Q: What does r2SCAN meta-GGA give for Ta substituting for Al at the Σ3 (112)[1-10] symmetric tilt grain boundary in RuAl with the CsCl structure (1 solute atom per 0.87 nm²) (remark: not checked against measurements; the host has moments that may be an artifact)?
A: The segregation energy at the most stable site, relative to a substitutional site in bulk RuAl (negative = favorable segregation) is -0.13 eV.